Calculated properties

- BaPbNb<sub>2</sub>O<sub>6</sub> (P4/mmm, No. 123): MACE-MPA-0 (machine-learned potential) min. optical phonon freq. at Γ (imag. as negative) 11.63 cm-1
- Mo6AlSn (Pm-3): PET-MAD-S 1.6 (machine-learned potential) min. optical phonon freq. at Γ (imag. as negative) 135.0 cm-1
- AgCuI<sub>2</sub> (P3m1, No. 156): LDA min. optical phonon freq. at Γ (imag. as negative) 23.59 cm-1
- PtCu<sub>6</sub>Al (R-3m, No. 166): SevenNet-l3i5 (machine-learned potential) min. optical phonon freq. at Γ (imag. as negative) 58.35 cm-1